Calculated properties

Calculations on the (001) surface of wolframite-type InVO4 [P2/c] (7.4 Å film) with PBEsol+U (remark: doubtful: it includes the strain energy of another functional's geometry) yield a surface energy of 1.22 J/m². Calculations on the (11-20) surface of Mn2Rh3Ge [P-3m1] (4.2 Å film) with DFT-HSE06 (remark: doubtful: it includes the strain energy of another functional's geometry) yield a surface energy of 1.80 J/m². With MS-B86bl, we obtain for the (10-11) facet of AlB2-type ZrB<sub>2</sub> (film thickness 12.9 Å) (remark: doubtful: it includes the strain energy of another functional's geometry) a surface energy of 2.85 J/m². With BLYP, we obtain for the (11-20) facet of rhombohedral Cu-Al compound Cu<sub>4</sub>Al<sub>3</sub> [R3m, rhombohedral] (film thickness 6.8 Å) (remark: doubtful: it includes the strain energy of another functional's geometry) a surface energy of 0.72 J/m².